Calculations on orthorhombic ThGe2 (thorium digermanide) (Cmmm, no. 65) with DFT (r2SCAN) yield a states at the Fermi level per eV per atom of its element (Th 6d) of 0.28, a states at the Fermi level per eV per atom of its element (Th 5f) of 0.21, a states at the Fermi level per eV per atom of its element (Ge 4s) of 0.023 and a states at the Fermi level per eV per atom of its element (Ge 4p) of 0.19.
With DFT (r2SCAN), we obtain for Y2Sc3Ge4 (Pnma) a states at the Fermi level per eV per atom of its element (Y 4d) of 0.44, a states at the Fermi level per eV per atom of its element (Sc 3d) of 0.65, a states at the Fermi level per eV per atom of its element (Ge 4s) of 0.017 and a states at the Fermi level per eV per atom of its element (Ge 4p) of 0.28.
With DFT (r2SCAN), we obtain for tetragonal YRu2Zn2B (P4/mmm, no. 123) a states at the Fermi level per eV per atom of its element (Y 4d) of 0.51, a states at the Fermi level per eV per atom of its element (Ru 4d) of 0.73, a states at the Fermi level per eV per atom of its element (Zn 3d) of 0.017 and a states at the Fermi level per eV per atom of its element (B 2p) of 0.12.
Calculations on orthorhombic Rh6Zn5Ge (Cmmm, no. 65) with DFT (r2SCAN) yield a states at the Fermi level per eV per atom of its element (Rh 4d) of 0.49, a states at the Fermi level per eV per atom of its element (Zn 3d) of 0.016, a states at the Fermi level per eV per atom of its element (Ge 4s) of 0.033 and a states at the Fermi level per eV per atom of its element (Ge 4p) of 0.15.